Computed values

Task: estimate the r2SCAN+rVV10 result for C14H6Cl2CuN2O8 in P-1, no. 2.
Answer: theoretical E_gap 1.57 eV

Task: estimate the r2SCAN+rVV10 result for yellow-phase rubidium tin iodide.
Answer: E_form -1.03 eV atom⁻¹